DFT results

compound	symmetry	case	method	E_f [eV]
CaPd2In7	I4/mmm	In(Pd)^{0}, 30-atom cell, chemical potentials of the pure elements	DFT (r2SCAN)	1.7
In6Al2P7Sb	R3m	V(In)^{0} (site 6 of 6), 48-atom cell, chemical potentials of the pure elements	r²SCAN+D3(BJ)-ATM	4.2